Computed values

1. Hf2PtBe3 in P6_3/mmc: GGA-PBEsol density 11.89 g/cm³, energy above competing phases 78 meV/atom, states at Fermi level 0.38 per eV per atom
2. HfTe3(001)/PbF4(001) stack: r²SCAN+rVV10 (remark: this method failed a lab check: work of separation) work of separation 0.444 J/m²
3. 1T'-MoTe2(001)/BaSnF6(11-20) stack: r²SCAN+rVV10 shortest distance across 3.04 Å, interface dipole -0.143 eV
4. In(001)/La2O2S(01-11) stack: r²SCAN+rVV10 shortest distance across 2.30 Å, interface dipole 0.982 eV
5. La2O2Te(102) covered by NaCl(100): r²SCAN+rVV10 with HSE06 band edges valence offset (film less substrate) -3.69 eV, conduction offset (film less substrate) 0.375 eV
6. Ir(001) on a Zr-terminated SrZrO3(010) substrate: r²SCAN+rVV10 (remark: this method failed a lab check: a work of adhesion's change between two substrates) work of separation 1.75 J/m², work of adhesion (at most twice the metal's surface energy) 1.75 J/m², contact angle 120 degrees
7. β-Al0.25Ga1.75O3/β-Al1.5Ga0.5O3 on β-Al1.25Ga0.75O3(001): a dielectric-dependent hybrid with spin–orbit coupling electron barrier from the first layer into the second 1.23 eV, theoretical first layer's gap 5.49 eV, theoretical second layer's gap 6.97 eV
8. Cu2SiS3(010) covered by Cu2GeS3(010): r²SCAN+rVV10 with HSE06 band edges valence offset (film less substrate) 0.208 eV, conduction offset (film less substrate) -1.07 eV